Computed values

Calculations on the reaction Si-C + H2S → Si-SH + H-C of one molecule with one Si-C bond in H-free amorphous silicon oxycarbide with 9 at.% C (Si42C10O64 model) (at one 1.94 Å bond picked for a low transition state, with the attacked Si bonded to 3 O and 1 C, and the leaving C to 4 Si at angles of 106°, 110° and 114° to the bond, at the transition state) with r2SCAN+rVV10 (remark: the glass is a bond-switching model) yield an imaginary frequency (rest of the glass fixed) of 493 cm⁻¹, a Si–C distance for the scissile bond (attacked to departing atom) of 3.14 Å, a separation between the Si under attack and the incoming molecule's S of 2.23 Å, a r(S_mol···H_transferred) of 1.40 Å and a separation between the departing carbon and the hydrogen being transferred of 2.01 Å.
With r2SCAN+rVV10, we obtain for a 6-atom Zn cluster on W(110), with half a layer of O in threefold hollows (2×1) (lowest flat-lying form) (remark: the flat form isn't level) a shortest Zn-Zn bond length in the cluster of 2.52 Å, a nearest-neighbor distance to a surface O atom of 2.21 Å, a Bader charge transfer from the cluster to the support (positive when the cluster loses electrons) of 0.85 e, a cluster-projected net spin moment, Hirshfeld scheme of 0.0 μB and a metal–support adhesion energy of the whole cluster, with the free cluster held in its adsorbed shape (positive if bound) of 7.35 eV.
With DFT (PBEsol), we obtain for the band of the symmetric C-H stretch of CH3 bonded to Al (2 modes per cell) at the reacting site after the step O-SiMe3* + AlMe3 → O-AlMe2* + SiMe4 (earlier: SiMe3(NMe2) binds at O-H and loses NMe2 as HNMe2) on α-cristobalite SiO2(101) with a single-silanol density of 4.9 nm⁻² (cell area 1.6 nm²) (remark: not checked against measurements; the product may have lower forms) an IR band intensity per simulation cell (electric field along the surface normal) of 1.4 km/mol.
With r2SCAN+rVV10, we obtain for the band of the bend of CH bonded to two C and Ir (mixed with the C-C stretch of CH bonded to two C and Ir; the 2nd highest in wavenumber of 6 such; one mode per cell) at the reacting site after the step RuCp2 → Ru(C5H5)* + C5H5* on Ir(111), with a quarter layer of O in fcc hollows (2×2) (1.0 nm² cell) (remark: such values missed their lab check in r2SCAN+rVV10; the product may have lower forms) a harmonic wavenumber of 1333 cm⁻¹.
With r2SCAN with semicore states, we obtain for a Zn atom (bonded to 4 O at 1.92 to 2.07 Å) in amorphous In-Zn oxide (In:Zn = 5:1) (defect-free, quenched sample 6) (remark: such values missed their lab check; a learned potential made the glass) a ⁶⁷Zn quadrupole coupling constant (C_Q) of -23.5 MHz.
Calculations on H2O2 oxidation of the Si–H bond of the Si model cluster Si(SiH3)3–H in water (microsolvated by 2 additional H2O, c(etchant) = 1 mol/L, oxidation in multiple steps) with ωB97M-V/SMD//B3LYP-D4 (remark: this method missed its lab check) yield a reactant complex (RC) electronic energy relative to infinitely separated reactants of -18.4 kJ mol⁻¹, an electronic energy of the first saddle point (Si–O bond formation) measured from the separated reactants of 77.5 kJ mol⁻¹, a ΔE_elec of the intermediate (adduct) vs. separated reactants of 71.3 kJ mol⁻¹, an electronic energy of the second transition state relative to the separated reactants, H-O forms, Si-H breaks and O-O breaks of 105.7 kJ mol⁻¹ and an electronic energy of the product complex relative to the isolated reactants of -435.4 kJ mol⁻¹.
Calculations on a single Sn adatom at a type-A step edge (square microfacet) of Pd(111) with r2SCAN+rVV10 (remark: this method missed its lab check on metal adatoms; the slab's magnetism may be an artefact) yield an E_ads at the step foot (vs. free atom, negative = bound) of -5.917 eV.
Calculations on a surface Ti atom (bonded to 2 N, and to 3 O of the adsorbate; 1.4 Å above the adsorbate-free surface's top heavy atom) beside reacted O3 (split into HO2 (with H from the slab, on Ti) and O (on Ti)) on TiN(111), with a full layer of NH in the places of the next N (coverage 1.08 per nm²) with PBEsol ΔSCF on r2SCAN+rVV10 geometries (remark: its lab check passed, but had no case like this; an idealized termination; its calibration, in a metal, may not carry over; other products may be lower) yield a Ti 2p3/2 core-level binding energy relative to E_F (calibrated against one experimental peak) of 455.11 eV.